{"formula": "monoclinic Rb8WMo8Sb6TeO48", "sg": "C2", "xc": "HSEsol", "ΔH_f [eV/atom]": -1.86}
{"formula": "monoclinic Ba2BiV3O11", "sg": "P21/c", "xc": "DFT-r2SCAN", "ΔH_f [eV/atom]": -2.72}
{"formula": "rhombohedral RbIn3Ga2O8", "sg": "R-3m", "xc": "DFT-r2SCAN", "ΔH_f [eV/atom]": -1.88}
{"formula": "orthorhombic YPd4Cu6Au2", "sg": "Immm", "xc": "DFT-r2SCAN", "ΔH_f [eV/atom]": -0.33}
{"formula": "orthorhombic BeS", "sg": "Pnma", "xc": "rev-vdW-DF2", "ΔH_f [eV/atom]": -1.05, "measured": "BeS (F-43m): formation enthalpy -234.3 kJ/mol (298 K)"}
{"formula": "rhombohedral Rh2CuGa4", "sg": "R-3m", "xc": "DFT-r2SCAN", "ΔH_f [eV/atom]": -0.46}
{"formula": "rhombohedral Mg2Ta2C3", "sg": "R-3m", "xc": "DFT (LDA)", "ΔH_f [eV/atom]": -0.26}
{"formula": "tetragonal ScZr2NbN4", "sg": "I-4m2", "xc": "DFT-r2SCAN", "ΔH_f [eV/atom]": -1.82}
{"formula": "tetragonal Ni3Ir2Cu2Pb", "sg": "P4/nmm", "xc": "DFT-r2SCAN", "ΔH_f [eV/atom]": 0.10}
{"formula": "cubic KPt4Ge12", "sg": "Im-3", "xc": "DFT-r2SCAN", "ΔH_f [eV/atom]": -0.24}
{"formula": "trigonal AgTaTeO6", "sg": "P312", "xc": "DFT-HSE06", "ΔH_f [eV/atom]": -1.52}
{"formula": "cubic Ra3Ta4O12", "sg": "Im-3m", "xc": "DFT-r2SCAN", "ΔH_f [eV/atom]": -3.10}